Calculated properties

Calculations on the solute Ag on the (0001) surface of Ru (space group P63/mmc) (unreconstructed, with the A step (close-packed, with a square microfacet), on the vicinal (01-19) surface with terraces 10.5 Å wide on average, between A and B steps in turn, one Ag per 8.1 Å of step, with Ag in place of a top-layer Ru atom at the step's foot) with GGA-PBEsol yield a vertical position with respect to the bulk-terminated step edge (positive upward) of -1.81 Å, a lateral distance from the unrelaxed step edge (positive towards the lower terrace) of 1.67 Å and a minimum Ag-Ru distance of 2.67 Å. With GGA-PBEsol, we obtain for tin as a solute on the (111) face of Cu (space group #225) (unreconstructed, with the A step (close-packed, with a square microfacet), on the vicinal (557) surface with terraces 12.4 Å wide, one Sn per 7.6 Å of step, with Sn in place of a step-edge Cu atom) a vertical position with respect to the bulk-terminated step edge (positive upward) of 0.25 Å, a lateral distance from the unrelaxed step edge (positive towards the lower terrace) of 0.11 Å and a minimum Sn-Cu distance of 2.60 Å.